{"formula": "gaseous Y(iPr)Cl2⁻", "case": "doublet, anion of: dichloro(isopropyl)yttrium", "xc": "ωB97X-D3(BJ)", "net atomic charge of yttrium in the Hirshfeld scheme [e]": 0.17, "sum of Hirshfeld atomic charges over the isopropyl group [e]": -0.37, "Hirshfeld partial charge on each chlorine atom [e]": -0.40, "Hirshfeld spin population on the Y atom": 0.85, "Hirshfeld spin population of the isopropyl group": 0.12, "Hirshfeld spin population per Cl atom": 0.02}
{"formula": "gaseous Y(NH2)(NMe2)2", "case": "name: amidobis(dimethylamido)yttrium", "xc": "ωB97X-D3(BJ)", "net atomic charge of yttrium in the Hirshfeld scheme [e]": 0.84, "Hirshfeld partial charge on the amido ligand [e]": -0.31, "net Hirshfeld charge of each dimethylamido group [e]": -0.26}